Calculated properties

We ran DFT-r2SCAN on 2H-CuScO2 [P63/mmc] and found that its direction-averaged CLTE at room temperature (full QHA with r2SCAN) is 3.9 10⁻⁶/K, its proportion of the positive part of the thermal expansion coefficient α at room temperature cancelled by phonons with Grüneisen parameter γ < 0, from the r2SCAN functional is 32 % and its r2SCAN lattice thermal conductivity to linear CTE ratio κL/α at room temperature is 6.25 MW/m.
When NbAlO3 [Pmn21] is calculated with DFT-r2SCAN, the direction-averaged CLTE at room temperature (full QHA with r2SCAN) is 2.0 10⁻⁶/K and the proportion of the positive part of the thermal expansion coefficient α at room temperature cancelled by phonons with Grüneisen parameter γ < 0, from the r2SCAN functional is 43 %.